Simulation summary

formula & symmetry & case & theory & remark & result \\
\hline
am-Ga$_{2}$O$_{3}$ & - & Ga atom (bonded to 3 O and 1 H; to 4 O without the defect; 1.70 Å from the defect) at an O vacancy holding one H (charge +1; as H on metal; the missing O was bonded to 3 Ga; nearest metals Ga at 1.7 Å, Ga at 1.9 Å, Ga at 2.8 Å, Ga at 2.9 Å and Ga at 3.2 Å) & LAK on r2SCAN geometries & such values missed their lab check; a learned potential made the glass & nuclear quadrupole coupling constant C_Q of ⁷¹Ga 28.5 MHz \\
bond scission in AlH(CH$_{3}$)$_{2}$* yielding Al(CH$_{3}$)$_{2}$* + H* on Al-terminated Al$_{3}$Ti(110) after adsorption of an additional 17.1 Al atoms nm⁻² & - & 1.4 nm² cell & rev-vdW-DF2 & this method missed its lab check on clean surfaces' barriers & activation barrier relative to the adsorbed reactant 0.44 eV; reverse activation energy relative to the separately adsorbed products 0.26 eV; transition-state energy referenced to the vapour-phase reactant -0.74 eV; E$_{TS}$(covered) − E$_{TS}$(clean), both relative to the gas phase 0.36 eV \\
protonolysis reaction Rh(OH)$_{2}$Cl(g) + H$_{2}$O(g) → Rh(OH)$_{3}$(g) + HCl(g) & - & - & PW6B95-D3(BJ)//ωB97X-D3(BJ) & the same calculation in ωB97M-V missed its lab check on activation energies; the saddle lies below the separated products & ΔH‡ (298 K, singlet path, vs. separated reactants) 54.1 kJ mol⁻¹ \\
amorphous In-Zn mixed oxide with a molar In-to-Zn ratio of 1:3 & - & Zn atom (bonded to 4 O; 3.61 Å from the defect) at interstitial H (charge -1; as H on metal; nearest metals Zn at 1.6 Å, Zn at 1.9 Å, In at 2.2 Å, Zn at 3.0 Å and Zn at 3.1 Å) & r²SCAN & not checked against measurements; a learned potential made the glass; usually not the lowest form at this charge; without the cell's charged background, about 0.2 eV higher per unit of positive charge; with the core hole its sign may differ & initial-state zinc 1s core-electron binding energy minus its mean value in the film without defects 0.09 eV; initial-state zinc 1s core-electron binding energy minus that of the same atom without the defect -0.05 eV \\
NbAl3 & I4/mmm & Cu on Al's site, the lowest of the inequivalent sites & r²SCAN & not checked against measurements & solution energy of Cu relative to bulk Cu and bulk Al 0.72 eV \\
monoclinic zirconium oxide & - & Ga replacing Zr, charge 0, spin 1/2, about C1 symmetry & PBEsol on HSE06 geometries & a lower, rearranged state exists & spin population summed over all Ga atoms -0.01 electrons; spin population summed over all O atoms 1.04 electrons; spin population summed over all Zr atoms -0.04 electrons \\
ZrC & Fm-3m & Sc on Zr's site & r²SCAN & - & q$_{Bader}$(Sc) 1.73 e; Sc site moment, m(Sc) 0 μB; defect relaxation volume -0.8 Å^3; shortest scandium-carbon distance 2.37 angstrom \\
galena (lead sulphide) & Fm$\bar{3}$m & Mn interstitial & r2SCAN+rVV10 with HSE06 band edges & a lower state may be missing; a further charge may be stable; this method missed its lab check & highest stable charge q 2 e; minimum stable charge state 1 e \\
a-InGaZnO (In:Ga:Zn = 3:2:1) & - & O atom (bonded to 1 Ga and 2 Zn; 3.31 Å from the defect) at an O vacancy holding one H (charge +1; as H on metal; the missing O was bonded to 2 In, 1 Ga and 1 Zn; nearest metals In at 2.0 Å, In at 2.1 Å, Ga at 2.7 Å, Zn at 2.9 Å and Zn at 3.0 Å) & HSE06 on r2SCAN geometries & such values missed their lab check; a learned potential made the glass & electric quadrupole coupling constant C_Q of the O-17 nucleus 5.30 MHz \\
C & Fd-3m & Mg on C's site next to O on C's site, charge +1, spin 3/2, about Cs symmetry, nucleus: C with 3 C at 1.49 to 1.50 Å and 1 Mg at 2.35 Å, with the most spin & PBEsol on HSE06 geometries & the ground state is unsure & carbon-13 contact hyperfine coupling 32.5 MHz; ¹³C anisotropic hyperfine parameter b (A∥ = a + 2b) 22.9 MHz; integrated spin magnetization in the atom's Voronoi volume 0.580 electrons \\
Ru(10$\bar{1}$0) with 1.1×10¹⁴ F/cm² on its terrace & - & etch step *RuO2F + *F → RuO2F2(g) (the Ru is an adatom, and takes F from the terrace), 0.92 nm² cell & transition-state theory on RPBE//r2SCAN+rVV10 & not checked against measurements; a higher saddle may lie on the way; its electronic state is in doubt; r2SCAN+rVV10's magnetism here may be an artefact; the initial surface has a lower form; the products lie above the transition state & log10 of the rate coefficient for barrier crossing in s⁻¹ at 25 °C -13.0; log10 of the rate coefficient for barrier crossing in s⁻¹ at 250 °C -2.0; log10 of the rate coefficient for barrier crossing in s⁻¹ at 600 °C 3.8 \\
transition state 2 of the aqueous-phase Ga(NH$_{2}$)$_{2}$(NH$_{3}$)-NHGa(NH$_{2}$)$_{2}$(NH$_{3}$) + H$_{3}$PO$_{4}$ reaction (Ga–N scission, cluster model of GaN) & - & 3 further explicit waters, etchant at 1 mol/L, a path on which the metal first binds the new group; at this point: Ga-N breaks & B3LYP-D4/C-PCM & - & Ga-N bond distance (bond to the leaving group) 3.017 angstrom; magnitude of the imaginary vibrational frequency 112 cm⁻¹ \\
4H-carborundum & - & Rh interstitial, 4H polytype, charge 0, spin 1/2, about C1 symmetry, nucleus: Si with 4 C at 1.78 to 1.89 Å, 5.3 Å from the atom with the most spin & DD-PBE0 on HSE06 geometries & the isotropic part lacks core polarization & ²⁹Si a$_{iso}$ -18.5 MHz; anisotropic ²⁹Si hyperfine constant b (A∥ = a + 2b) -2.57 MHz \\
La$_{2}$Si$_{2}$O$_{7}$ in non-crystalline form & - & reaction La-O + H2S → La-SH + H-O of one molecule with one La-O bond, at one 2.51 Å bond picked as typical, with the attacked La bonded to 8 O, and the leaving O to 1 Si and 3 La at angles of 103°, 106° and 118° to the bond & PBE0-D3(BJ) on r2SCAN+rVV10 geometries & a learned potential made the glass; the molecule splits at another bond first; the attacked bond doesn't fully break & calculated Γ-point band gap of the product supercell 5.94 eV \\
SiMe3(NMe2) adsorbed on bare Au(111) & - & coverage 0.86 per nm², intact & rev-vdW-DF2 & the same calculation in r2SCAN+rVV10 missed its lab check; the real surface's reconstruction is left out & adsorption energy E$_{ads}$ (negative = exothermic) -0.80 eV \\
tetragonal silicon dioxide & P4$_{1}$2$_{1}$2 & α-cristobalite structure, in shear on (011) along [100], other stresses relaxed & r²SCAN & past the first instability in r2SCAN & separation of the silicon–oxygen neighbours most extended by the load when sheared to 49% strain 1.664 angstrom; separation of the silicon–oxygen neighbours most extended by the load when sheared to 50.7% strain 1.667 angstrom; separation of the silicon–oxygen neighbours most extended by the load when sheared to 52.5% strain 1.670 angstrom; separation of the silicon–oxygen neighbours most extended by the load when sheared to 56% strain 1.692 angstrom \\
reaction Co(CO)3(NO)(g) + 2 SiCl4(g) + 5 H2(g) → CoSi2(s) + 3 CO(g) + 1/2 N2(g) + 8 HCl(g) + H2O(g) & - & - & r2SCAN+rVV10//rev-vdW-DF2 & this method missed its lab check, putting depositions too far uphill & reaction energy from total electronic energies 5.17 eV; reaction free energy at 200 °C with each gas at 1 bar 1.89 eV; reaction free energy at 300 °C with each gas at 1 bar 1.20 eV; reaction free energy at 400 °C with each gas at 1 bar 0.53 eV \\
Si$_{0.5}$Ge$_{0.5}$(100) with each dimer bearing OH at its Si end and H at its Ge end, on alternating sides from dimer to dimer along the row & - & band of the bend of GeH bonded to Ge and two Si (2 modes per cell) at the reacting site before the step O-H* + Hf(NMe2)4 → O-Hf(NMe2)3* + HNMe2, 1.2 nm² cell & r2SCAN+rVV10 & one random arrangement of the alloy & minimum harmonic wavenumber among the band's modes 548 cm⁻¹; harmonic frequency ω of the band's highest-frequency mode 566 cm⁻¹ \\
an O dangling bond (backed by two Hf) near the interface of amorphous HfO2 on monolayer MoS2 & - & 1.2 Å into the amorphous HfO2 from interface 2 & HSE06+D3(BJ) & one site in one model; shallow levels aren't counted; the defect moves or rebonds away from this site & ground-state charge for an electron chemical potential at the VBM of monolayer MoS$_{2}$ 1 e; stable defect charge at E$_{C}$ − E$_{F}$ = 0 in 1L MoS$_{2}$ -1 e \\
cubic ordered In$_{0.25}$Al$_{0.75}$P & P$\bar{4}$3m & Mo interstitial, an ordered alloy & r2SCAN with HSE06 band edges & a lower state may be missing & E$_{ZPL}$ (hole capture, initial charge 0) 1.26 eV; relaxation energy E$_{rel}$ (hole capture, initial charge 0) 0.18 eV; mean energy of the phonons coupled to hole capture by a centre of charge 0 38 meV; lower limit of the Huang-Rhys parameter for hole capture at q = 0 4.7; crossing-point barrier for nonradiative multiphonon hole capture by the center in charge state 0 1.64 eV; 300 K emission peak width (FWHM) for capture of a VBM hole by the 0 charge state 0.25 eV \\
thermal ALD of W on W(110) from WH2Cp2, then N2O & - & doses: 10 Pa for 2 s then 100 Pa for 10 s, with 5 s purges & a mean-field microkinetic model on rev-vdW-DF2 (worse than guessing on published processes) & this model missed its lab check; the precursor already loosens a ligand as it lands; the model has no sink for the precursor's carbon, so any that stays limits growth; saturation is unsure, as dense layers rebuild the surface; rests on which adsorbates are assumed to crowd each other; the precursor may go on decomposing, so the real window may end far lower; the film may be impure & lower limit of the ALD temperature window (scanned from 50 to 400 °C) 300 °C \\
InAlP2 (P-4m2) with Si on 12.5% of the In sites (1.4×10²¹ cm⁻³) & - & ordered alloy, periodic array of neutral dopants, at the undoped r2SCAN lattice, no spin-orbit coupling & LAK on r2SCAN geometries & the same calculation in HSE06 missed its lab check & cc component of the optical mass tensor for undoped host bands rigidly filled to the same electron density 0.409 m_0; basal-plane (⊥ c) electron conductivity mass of the pristine host under equivalent rigid-band n-type doping 0.542 m_0 \\
gas-phase dissociation YCp2H → YCpH + Cp & - & - & r2SCAN-D4//ωB97X-D3(BJ) & not checked against measurements & bond dissociation energy D_0 4.43 eV \\
zinc-blende indium(III) phosphide & - & P–P complex (P$_{\mathrm{In}}$–P$_{\mathrm{In}}$), charge +1, spin 1/2, about C1 symmetry, nucleus: P with 1 P at 2.23 Å and 3 In at 2.59 to 2.64 Å, 4.1 Å from the atom with the most spin & HSE & this charge is never the stable one & integrated spin magnetization in the atom's Voronoi volume 0.073 electrons; s contribution to the site's PAW-sphere spin magnetisation 0.004 electrons; p-orbital spin population in the atom's PAW sphere 0.027 electrons; N$_{d}$↑ − N$_{d}$↓ in the atom's PAW sphere 0.004 electrons \\